Q: What does RPBE on rescaled r²SCAN geometries give for a free-standing [110] nanowire (d = 0.62 nm) of cobalt disilicide in Fm-3m (periodic Co3Si6 cell of 9 atoms, current parallel to the wire, at 300 K) (remark: not checked against measurements; functionals differ widely on its moments; the k-mesh may miscount a channel)?
A: The ballistic conductance is 2.91 G₀, the ballistic conductance per unit cross-sectional area is 0.732 ×10¹⁵ S/m², the ratio of ballistic conductance per cross-sectional area to that of the bulk is 0.935, the conductivity relative to bulk at the same constant relaxation time is 0.557 and the ratio of majority-spin to total ballistic conductance is 56 %.

Q: What does DD-RSH-CAM give for Si on In's site in zinc-blende InP in F-43m (remark: this method missed its lab check)?
A: The highest stable charge state is 1 e and the minimum stable charge state is 0.00 e.